PBEsol ΔSCF on r2SCAN+rVV10 geometries predicts that a C atom (bonded to H, 2 C and Y; one of 12 alike) of intact adsorbed Y(MeCp)3 on OH-terminated α-cristobalite SiO2(101) bearing 4.9 single Si–OH groups per square nanometer (adsorbed at a surface density of 0.61 × 10¹⁴ per cm²) (remark: not checked against measurements) has a core-level C 1s binding-energy shift (relative to C bonded to H, 2 C and Y in gaseous Y(MeCp)3, 1.41, 1.42 and 2.65 Å from its heavy neighbours) of -0.40 eV.